Simulation summary

Calculations on the third intermediate in the aqueous cleavage of the Si-N bond of Si(OH)2-NH in the ring Si(OH)2NH(SiH2NH)2 (a cluster model of silicon nitride) by H3PO4 (3 further explicit waters, etchant at 1 mol/L, associative path; at this point: adduct) with ωB97M-V/SMD//B3LYP-D4 yield a Si–N(leaving group) Wiberg bond index of 0.39, a partial charge on the central Si from IAO population analysis of 1.83 e and an IAO-derived partial atomic charge on the N being displaced of -0.95 e. With PBEsol, we obtain for tetragonal (P42/nmc) ZrO2:Sc with Sc at a cation-site fraction of 6.25% and compensating V_O at an O-site fraction of 1.56% (Zr30Sc2O63 SQS supercell, one configuration, matched to the polar phase's (001) plane at -2% biaxial strain, own lowest-energy orientation) (remark: the same calculation in r2SCAN+rVV10 missed its lab check) a direction-averaged clamped-strain static permittivity of 39.2, a static relative permittivity perpendicular to the film plane, strain held fixed, 4-fold axis lying in the plane of 51.4, a smallest principal component of the clamped static dielectric tensor of 20.9, a middle principal static relative permittivity at fixed strain of 44.7 and a largest principal static dielectric constant at fixed strain of 52.1. With r2SCAN+rVV10 on rescaled rev-vdW-DF2 geometries, we obtain for substitutional In at the Co site 0.1 Å below the Co/Si-terminated CoSi(100) surface (In moves off-site on relaxation) (remark: the same calculation in rev-vdW-DF2 missed its lab check on pure metals; the slab may have a lower magnetic state) an impurity segregation energy, E(this site) − E(same site type 4.3 Å deep) of -4.07 eV. With DD-PBE0, we obtain for a-InGaZnO (In:Ga:Zn = 2:1:1) with one O atom replaced by Cl (host O site (original neighbors: Ga 1.84 Å, Zn 1.86 Å, In 2.14 Å), Fermi level: CBM, references: 1/2 Cl2, 1/2 O2) (remark: a learned potential made the glass; not checked against measurements; one site in one model) a formation energy at charge -1 of 2.24 eV. With CCSD(T)//PBE0-D3(BJ), we obtain for the gas-phase reaction SnH3Cl → SnH2Cl + H a BDE at 298 K of 314.4 kJ mol⁻¹. Calculations on the band of the Al-O stretch of OH bonded to two Al and Hf (mixed with the motion of the slab's own bonds; bend of OH bonded to two Al; the lower in wavenumber of 2 such; one mode per cell) at the reacting site after the step O-H* + O-HfCl3* → (O)2HfCl2* + HCl (earlier: HfCl4 binds at O-H and loses Cl as HCl) on hydroxylated α-Al2O3(0001) surface with 15.3 bridging OH groups per nm² (cell area 1.4 nm²) with r2SCAN+rVV10 (remark: such values missed their lab check in r2SCAN+rVV10; the product may have lower forms; less sure, as it couples to atoms that were held) yield a band position (harmonic approximation) of 608 cm⁻¹. Calculations on interstitial C in diamond cubic Si (Fd-3m) (charge +1, 1 unpaired electron) with r2SCAN yield an on-site force constant of C along the softest direction of 3.8 eV/Å², a middle eigenvalue of the on-site force-constant matrix of C of 26.2 eV/Å² and a largest eigenvalue of the on-site force-constant matrix of C of 26.3 eV/Å². With r2SCAN+rVV10, we obtain for the etch step (*Ge)2Ge(OH)2 + H2O(g) + H2O(g) → (*Ge)Ge(OH)3 + *GeH + H2O(g) (H2O breaking the Ge-Ge back bond, with a second H2O as the proton's relay; once the site has reacted with 1 H2O) on Si0.5Ge0.5(100)-(2×1), with one H on each dimer atom (1.22 nm² cell) (remark: one random arrangement of the alloy) an interatomic Ge-O distance in the activated complex (bond made by the reaction) of 1.84 angstrom, an interatomic O-H distance in the activated complex (bond made by the reaction) of 1.04 angstrom, an interatomic Ge-H distance in the activated complex (bond made by the reaction) of 1.83 angstrom, an O–H distance at the saddle point, shorter of two bonds broken by the reaction of 1.22 angstrom, a r‡(O-H), longer of two cleaved bonds of 1.46 angstrom and a Ge-Ge interatomic distance at the saddle point, a bond the reaction breaks of 3.77 angstrom. Calculations on the reaction O-H* + MoO2Br2 → O-MoOBr2(OH)* on amorphous TiO2 surface with an OH density of 4.1 nm⁻² (supercell area 1.46 nm², p_gas = 10 Pa) with transition-state theory on optB88-vdW//r2SCAN+rVV10 (remark: r2SCAN+rVV10 missed its lab check on sticking probabilities; a higher saddle may lie on the way; an unconfirmed saddle; from a constrained structure, not a true saddle; one patch of a glass that a learned potential made; with estimated vibrations) yield a log10 of the surface reaction rate constant relative to the adsorbed state, k in s⁻¹, T = 250 °C of 5.3. With harmonic transition-state theory on RPBE//rev-vdW-DF2, we obtain for the reaction Ir(CH2CCH2)* → Ir* + CH2CCH2* on Ir(211) a log10 of the forward rate constant in s⁻¹ at 200 °C of 3.4, a log10 of the forward rate constant in s⁻¹ at 300 °C of 5.0, a log10 of the forward rate constant in s⁻¹ at 400 °C of 6.2 and a log10 of the reverse rate constant in s⁻¹ at 300 °C, per site at unit coverages of 6.6. With PBE0-D3(BJ), we obtain for the gas-phase reaction SiH3(OMe) → SiH4 + HCHO a transition-state imaginary wavenumber (magnitude) of 681 cm⁻¹, a C···H separation in the TS structure for the bond undergoing scission of 1.439 angstrom, a Si···O separation in the TS structure for the bond undergoing scission of 2.112 angstrom and a Si-H distance of the forming bond at the TS of 1.600 angstrom. With ωB97M-V without VV10//ωB97X-D3(BJ), we obtain for gaseous SiMe2(nPr) (name: dimethyl(propyl)silicon) a net dipole moment of 0.66 D. With rev-vdW-DF2//r2SCAN+rVV10, we obtain for the reaction H2O → OH* + H* (dissociative adsorption) on Ru(0001) with O adatoms occupying one in four hcp hollows in a (2×2) array (1.01 nm² surface cell) (remark: not checked against measurements) an adsorption energy before reaction (negative if bound) of -0.84 eV, an energy of reaction, from isolated reactants to product of -0.12 eV and a reaction energy at the most stable site found, from separated reactants to product of -0.54 eV. Calculations on F in place of O at the 180° domain wall on (100) in tetragonal PbTiO3 (with a and b clamped to SrTiO3, charge +1, defect at (0.5, 0, 0.5) of the non-polar parent's cell, one defect per 65 Å² of wall, wall moving held flat) with PBEsol on r2SCAN+rVV10 geometries (remark: not checked against measurements; uncorrected for its images' field, which can attract the wall) yield an energy barrier for the domain wall to step through the defect in the easier direction of 0.426 eV, an E_b (wall step through the defect, harder direction) of 0.426 eV, a highest overall energy barrier for domain-wall motion past the defect in the easier direction of 0.426 eV and an overall DW propagation barrier across the defect site (harder direction) of 0.426 eV. Calculations on SnO2 (P42/mnm) heavily doped with Sb to 1.7×10²¹ cm⁻³ (6.25% substitution of Sn) (periodic dopants in charge state q = 0, undoped lattice parameters from r2SCAN, w/o SOC) with HSE06 on r2SCAN geometries (remark: not checked against measurements) yield a number of free electrons per dopant atom of 1 and a computed energy gap of the pure host crystal of 2.827 eV. With r2SCAN, we obtain for an O atom (bonded to 2 In and 1 Ga; 3.21 Å from the defect) at an O vacancy (charge 0; the missing O was bonded to 1 In, 1 Ga and 1 Zn; nearest metals Zn at 1.7 Å, Ga at 1.7 Å, In at 2.5 Å, Ga at 2.6 Å and In at 2.9 Å) in non-crystalline InGaZnO4 (remark: not checked against measurements; a learned potential made the glass; includes a lasting rearrangement of the glass; with the core hole its sign may differ) an initial-state chemical shift of the O 1s binding energy from its mean in the defect-free film of 0.03 eV and an initial-state O 1s core-level binding energy shift relative to the same atom in the defect-free structure of 0.10 eV. Calculations on H on the O site in cubic scandium oxide (Ia-3) with HSE06 (remark: the host's gap may be too narrow; this method missed its lab check) yield a (+/0) level relative to the valence band maximum of 5.13 eV, a (+/0) level's depth below the conduction band minimum of 0.59 eV, a (0/-) level relative to the valence band maximum of 5.43 eV and a (0/-) level's depth below the conduction band minimum of 0.28 eV. Calculations on the surface reaction N(CH3)3* + O* ⟶ CH3N(CH2)CH3* + OH* on the Mo(110) slab with rev-vdW-DF2 (remark: this method missed its lab check) yield an E_a relative to separately adsorbed reactants of 1.37 eV. Calculations on the band of the bend of GeH bonded to four Ge (2 modes per cell) at the reacting site after the step GeH3* → GeH* + H2(g) (at two bonded surface atoms (Ge-GeH3 and Ge-H)) on otherwise H-terminated Ge(110) (cell area 1.4 nm²) with rev-vdW-DF2 (remark: not checked against measurements; the product may have lower forms) yield an IR intensity per cell with the field normal to the surface of 1.4 km/mol. With r2SCAN-D4//ωB97X-D3(BJ), we obtain for the reaction MoCl(NH2)(g) + e⁻ → MoCl⁻(g) + NH2(g) (remark: not checked against measurements; a ground state's spin is unsure) a thermochemical reaction threshold ΔE(0 K) of 2.11 eV. With HSE06, we obtain for near-interfacial V_O in an amorphous HfO2/InGa3Zn2O8 bilayer, both layers amorphous (0.1 Å into the amorphous HfO2 from interface 2, at a site bonded to 2 Hf + 1 In + 1 Zn, Fermi level at the VBM of amorphous InGa3Zn2O8, against O2 molecules) (remark: one site in one model; the defect moves or rebonds away from this site; not converged with the cell's size; a lower structure may be missing; not checked against measurements) a formation energy of the defect with charge q = +2 of -3.19 eV. Calculations on interstitial H (charge +1; 0.4 Å into the amorphous Al2O3 from the interface; nearest its centre are H at 0.0 Å, O at 1.0 Å and O at 1.6 Å) in a stack of amorphous Al2O3 on amorphous SiO2 with PBEsol on HSE06 geometries (remark: atoms' shifts narrowly missed their lab check; one small model of the interface) yield an initial-state O 1s BE with the defect minus that without it, for one atom 1.0 Å from the defect center of 3.05 eV, an initial-state O 1s BE with the defect minus that without it, for one atom 1.6 Å from the defect center of 1.29 eV, an initial-state Al 2p core-level shift (CLS) in binding energy due to the defect for a single atom at 2.4 Å from its centre (lower in value of 2 inequivalent sites there) of 1.24 eV, a defect-induced Al 2p XPS binding energy shift in the initial-state approximation for the one atom of the higher-valued of 2 types located 2.4 Å from the center of the defect of 1.39 eV, an initial-state O 1s BE with the defect minus that without it, for one atom 2.4 Å from the defect center of 0.67 eV and an initial-state Si 2p BE with the defect minus that without it, for one atom 2.5 Å from the defect center of 0.72 eV. Calculations on the 180° domain wall on (10-10) in wurtzite CdSe (the zigzag inversion boundary IDB*) with r2SCAN (remark: not checked against measurements) yield a domain-wall energy of 93.4 mJ/m², an areal energy barrier for rigid domain-wall motion by one step of 170.3 mJ/m² and a polarisation difference between the two domains separated by the wall of 96.8 μC cm⁻². With HSE06, we obtain for Ti at an interstitial site in monoclinic zirconia (at the lowest point of the migration energy curve) (remark: not checked against measurements) a relaxation volume of the defect with charge +2, electron chemical potential at the VBM of 6.9 Å^3 and a ΔV_rel (q = +2, E_F = E_C) of 5.8 Å^3. With optB88-vdW//rev-vdW-DF2, we obtain for the Ti(NH3)F4* fragmentation step giving TiF4* + NH3* on a TiN(100) slab with an N/Ti mixed termination (remark: this method puts whole depositions too far uphill) a reaction energy relative to isolated adsorbed species, without coadsorbate interactions of 0.22 eV. With B2GP-PLYP-D3(BJ)//ωB97X-D3(BJ), we obtain for the gas-phase dissociation HCNH → NH + CH (parent molecule: iminomethyl radical) (remark: not checked against measurements) a bond dissociation energy at 0 K of 6.96 eV. Calculations on an orthorhombic (Pca2_1) Hf0.5Zr0.5O2(001) ferroelectric capacitor with W(110) electrodes at zero bias (8 cation planes thick, ordered alloy, bcc W strained to fit the film, abrupt single-domain model, polarization counted from cubic fluorite, with La in place of all the outermost cations and 1/2 O removed for each outermost cation at its top interface, polarized toward the top interface, at the interface that the polarization points away from) with r2SCAN+rVV10 (remark: not checked against measurements) yield an O(film)–W(electrode) contacts per unit interface area of 18.9 per nm², a closest O(film)···W(electrode) contact of 2.07 angstrom, a mean contact distance between the film's oxygen and the electrode's tungsten atoms of 2.18 angstrom, a Hf(film)–W(electrode) contacts per unit interface area of 15.1 per nm², a closest Hf(film)···W(electrode) contact of 2.93 angstrom and a mean contact distance between the film's hafnium and the electrode's tungsten atoms of 3.51 angstrom. With LAK on r2SCAN geometries, we obtain for an O atom (neighbours Zn at 1.89 Å (which has 3 O), Zn at 1.99 Å (3 O), Zn at 1.99 Å (4 O), Zn at 2.05 Å (4 O); 2.97 Å from the defect) at an O vacancy (charge +1; the missing O was bonded to 5 Zn; nearest metals Zn at 2.2 Å, Zn at 2.2 Å, Zn at 2.3 Å, Zn at 2.4 Å and Zn at 2.7 Å) in a-GaZnO (Ga:Zn = 1:5) (remark: a learned potential made the glass; it may ionize in a larger cell; this form is never the stable one in HSE06) a l = 0 component of the spin population in the atom's PAW augmentation sphere of 0.008 electrons and an atomic p spin population (PAW sphere) of 0.048 electrons. With r2SCAN+rVV10, we obtain for the reaction RuCpEt(CO)2 → Ru(C5H5)Et(CO)* + CO (RuCpEt(CO)2 = dicarbonyl(cyclopentadienyl)(ethyl)ruthenium) at a full inhibitor layer of acetic acid (bound by AcOH + NH2* → C2H3O2* + NH3; 4.3 per nm²), less one molecule per cell, on a-Si3N4 with an areal density of 4.3 per nm² for NH2 and 4.3 per nm² for NH (1.16 nm² supercell) (remark: not checked against measurements; its edge-sharing tetrahedra may be unusually reactive; one patch of a glass that a learned potential made; the slab has a lower form) a ΔE, separated reactants → adsorbed products of 1.07 eV. Calculations on Ti at an interstitial site in trigonal lithium niobate (chemical potentials referenced to the elemental phases) with HSE06 (remark: a lower state may be missing; the guest may have taken a host atom's site; a hybrid suits this metal reservoir poorly; not checked against measurements) yield a defect formation energy at mid-gap of -6.60 eV, a most stable charge state with the Fermi level at midgap of 4 e, a formation energy E_f of the defect with charge +4 for a Fermi level at the top of the valence band of -17.06 eV and a formation energy E_f of the defect with charge +3 for a Fermi level at the top of the valence band of -13.43 eV. With a collision-limit estimate on PBE0-D3(BJ), we obtain for the gas-phase reaction SnMe3(SiH3) → SnMe3 + SiH3 (remark: not checked against measurements) a maximum possible log10 k∞ at 200 °C, k∞ in s⁻¹ of -11.9, a maximum possible log10 k∞ at 300 °C, k∞ in s⁻¹ of -6.7 and a maximum possible log10 k∞ at 400 °C, k∞ in s⁻¹ of -3.0. With BEEF-vdW on rescaled rev-vdW-DF2 geometries, we obtain for Ag in place of one Al atom in the top plane of the Al(111) surface (remark: the same calculation in rev-vdW-DF2 missed its lab check on pure metals) an Ag_Al defect formation energy with chemical potentials from solid Ag and solid Al of -0.07 eV and an impurity segregation energy, E(this site) − E(same site type 4.7 Å deep) of -0.35 eV.